Computed values

At the HSE06 level, a C_N center in BN (boron nitride) (space group F-43m, #216) (total magnetic moment 1 μB for q = 0 and 0 μB for q = -1) (remark: such values missed their lab check) shows an effective phonon energy (charge 0, along the 0/-1 configuration coordinate) of 108 meV, a relaxation energy (charge -1, from the geometry of charge 0) of 0.90 eV, a Huang Rhys factor (charge -1, from the geometry of charge 0) of 6.2, an effective phonon energy (charge -1, along the 0/-1 configuration coordinate) of 142 meV and an emission width at 0 K (electron capture at charge 0) of 0.85 eV. According to r2SCAN, the (Ca_Ga–V_Ga) defect complex in monoclinic gallium(III) oxide (4-fold O-coordinated Ga site (mean distance 1.84 Å) and 4-fold O-coordinated Ga site (mean distance 1.84 Å), total magnetic moment 3 μB for q = +3 and 4 μB for q = +2) (remark: it has rearranged away from the named sites; the same atoms are lower as another defect; the spin is unsure; one charge is never the lowest (negative U); one vibration describes it poorly; one charge would lose its carrier to a band; such values missed their lab check) has an effective phonon energy (charge +3, along the +3/+2 configuration coordinate) of 79 meV and an effective phonon energy (charge +2, along the +3/+2 configuration coordinate) of 27 meV. According to DD-r2SCAN, an O_i center in cubic yttria (space group Ia-3, #206) (total magnetic moment 1 μB for q = +1 and 0 μB for q = 0) (remark: such values missed their lab check) has an effective phonon energy (charge +1, along the +1/0 configuration coordinate) of 26 meV, a relaxation energy (charge 0, from the geometry of charge +1) of 1.70 eV, a Huang Rhys factor (charge 0, from the geometry of charge +1) of 49, an effective phonon energy (charge 0, along the +1/0 configuration coordinate) of 32 meV and an emission width at 0 K (electron capture at charge +1) of 0.53 eV. According to HSE06, a B_Si center in zinc-blende silicon carbide (total magnetic moment 1 μB for q = 0 and 0 μB for q = -1) (remark: such values missed their lab check) has an effective phonon energy (charge 0, along the 0/-1 configuration coordinate) of 43 meV, a relaxation energy (charge -1, from the geometry of charge 0) of 1.19 eV, a Huang Rhys factor (charge -1, from the geometry of charge 0) of 15 and an effective phonon energy (charge -1, along the 0/-1 configuration coordinate) of 77 meV. According to HSE06, a N_S center in zinc-blende ZnS (space group F-43m, #216) (total magnetic moment 1 μB for q = 0 and 0 μB for q = -1) (remark: one vibration describes it poorly; such values missed their lab check) has an effective phonon energy (charge 0, along the 0/-1 configuration coordinate) of 10 meV, a Huang Rhys factor (charge -1, from the geometry of charge 0) of 49, an effective phonon energy (charge -1, along the 0/-1 configuration coordinate) of 38 meV and an emission width at 0 K (electron capture at charge 0) of 0.34 eV. At the DD-r2SCAN level, a vacancy of La in rhombohedral LaAlO3 (space group R-3c) (net spin 5 μB at charge +2 and 4 μB at charge +1) (remark: such values missed their lab check) shows an effective phonon energy (charge +2, along the +2/+1 configuration coordinate) of 26 meV, a relaxation energy (charge +1, from the geometry of charge +2) of 1.17 eV, a Huang Rhys factor (charge +1, from the geometry of charge +2) of 33 and an effective phonon energy (charge +1, along the +2/+1 configuration coordinate) of 30 meV. According to r2SCAN, the (Al_Si–V_N) defect complex in β-silicon nitride (N site, CN = 3 (Si), d_avg = 1.73 Å, M = 1 μB (q = +1), 0 μB (q = 0)) (remark: one charge is never the lowest (negative U); one charge would lose its carrier to a band; such values missed their lab check) has an effective phonon energy (charge +1, along the +1/0 configuration coordinate) of 31 meV, a relaxation energy (charge 0, from the geometry of charge +1) of 1.56 eV, a Huang Rhys factor (charge 0, from the geometry of charge +1) of 34, an effective phonon energy (charge 0, along the +1/0 configuration coordinate) of 42 meV and an emission width at 0 K (electron capture at charge +1) of 0.65 eV. According to DD-r2SCAN, Zn on Si's site next to interstitial F in diamond cubic Si (space group Fd-3m) (net spin 2 μB at charge +1 and 1 μB at charge 0) (remark: the spin is unsure; such values missed their lab check) has an effective phonon energy (charge +1, along the +1/0 configuration coordinate) of 13 meV, a relaxation energy (charge 0, from the geometry of charge +1) of 0.17 eV, a Huang Rhys factor (charge 0, from the geometry of charge +1) of 11 and an effective phonon energy (charge 0, along the +1/0 configuration coordinate) of 15 meV. According to r2SCAN, the (P_N–F_i) defect complex in wurtzite gallium(III) nitride (space group P63mc, #186) (total magnetic moment 1 μB for q = 0 and 0 μB for q = -1) (remark: one charge is never the lowest (negative U); such values missed their lab check) has an effective phonon energy (charge 0, along the 0/-1 configuration coordinate) of 31 meV, a relaxation energy (charge -1, from the geometry of charge 0) of 0.80 eV, a Huang Rhys factor (charge -1, from the geometry of charge 0) of 19, an effective phonon energy (charge -1, along the 0/-1 configuration coordinate) of 38 meV and an emission width at 0 K (electron capture at charge 0) of 0.49 eV. According to DD-r2SCAN, a Tc_Cd center in zinc-blende cadmium telluride (space group F-43m, #216) (total magnetic moment 4 μB for q = +1 and 5 μB for q = 0) (remark: the spin is unsure; such values missed their lab check) has an effective phonon energy (charge +1, along the +1/0 configuration coordinate) of 7 meV, a relaxation energy (charge 0, from the geometry of charge +1) of 0.31 eV, a Huang Rhys factor (charge 0, from the geometry of charge +1) of 37, an effective phonon energy (charge 0, along the +1/0 configuration coordinate) of 8 meV and an emission width at 0 K (electron capture at charge +1) of 0.13 eV. At the DD-r2SCAN level, an Al_Ti center in anatase titania (total magnetic moment 1 μB for q = 0 and 0 μB for q = -1) (remark: the same atoms are lower as another defect; such values missed their lab check) shows an effective phonon energy (charge 0, along the 0/-1 configuration coordinate) of 43 meV, a relaxation energy (charge -1, from the geometry of charge 0) of 1.59 eV, a Huang Rhys factor (charge -1, from the geometry of charge 0) of 28, an effective phonon energy (charge -1, along the 0/-1 configuration coordinate) of 52 meV and an emission width at 0 K (electron capture at charge 0) of 0.68 eV. According to HSE06, a La_Zr center in monoclinic zirconium dioxide (total magnetic moment 1 μB for q = 0 and 0 μB for q = -1) (remark: the same atoms are lower as another defect; such values missed their lab check) has an effective phonon energy (charge 0, along the 0/-1 configuration coordinate) of 32 meV, a relaxation energy (charge -1, from the geometry of charge 0) of 1.57 eV, a Huang Rhys factor (charge -1, from the geometry of charge 0) of 41, an effective phonon energy (charge -1, along the 0/-1 configuration coordinate) of 35 meV and an emission width at 0 K (electron capture at charge 0) of 0.65 eV. According to HSE06, the (N_O–Si_Ga) defect complex in InGaZnO4 (IGZO) (space group P2/m, #10) (ordered-cation model, O site with local environment Ga×2, Zn×2, mean 2.03 Å, N↑ − N↓ equivalent to 1 μB at q = +3 and 0 μB at q = +2) (remark: the pair isn't bound at some charges; such values missed their lab check) has an effective phonon energy (charge +3, along the +3/+2 configuration coordinate) of 29 meV, a relaxation energy (charge +2, from the geometry of charge +3) of 1.72 eV, a Huang Rhys factor (charge +2, from the geometry of charge +3) of 47 and an effective phonon energy (charge +2, along the +3/+2 configuration coordinate) of 34 meV. According to r2SCAN, a N_O center in rock-salt magnesia (total magnetic moment 1 μB for q = +4 and 0 μB for q = +3) (remark: it has rearranged away from the named sites; the spin is unsure; an unsure charge correction; one charge would lose its carrier to a band; such values missed their lab check) has an effective phonon energy (charge +4, along the +4/+3 configuration coordinate) of 65 meV, a relaxation energy (charge +3, from the geometry of charge +4) of 1.58 eV, a Huang Rhys factor (charge +3, from the geometry of charge +4) of 24, an effective phonon energy (charge +3, along the +4/+3 configuration coordinate) of 61 meV and an emission width at 0 K (electron capture at charge +4) of 0.81 eV.